At the SG4 level, ZrTiAg2In2 (P-4m2, tetragonal) shows a calculated band gap of 0.00 eV.
At the DFT-r2SCAN level, Ba2CuO2F (R-3m, rhombohedral) (remark: without LO-TO splitting) shows a highest zone-center phonon frequency of 641 cm⁻¹.
At the DFT (LDA) level, Cs2TeCl4I2 (I4/mmm) (at 3 GPa) shows a volume of 29.9 Å³ per atom.
At the DFT-r2SCAN level, Sn2CN4 (Aea2, orthorhombic) (uniaxially strained by +1.2% along [001]) shows a lattice constant a of 6.239 Å, a lattice constant b of 15.11 Å, a lattice constant c of 5.707 Å, a density of 3.772 g/cm³, a mean distance to the nearest neighbour of 1.674 Å and a shortest distance from N to its first shell of neighbours of 1.215 Å.